Calculated properties

[r2SCAN+U] CuMn2O5 (#15): theoretical bandgap = 1.02 eV
[r2SCAN] Nb2V3P2 (#12): theoretical bandgap = 0.00 eV
[HSE06] C4H12Cl2CuN20 (#104): theoretical bandgap = 3.74 eV
[HSE06] C20H24N2 (#2): theoretical bandgap = 3.57 eV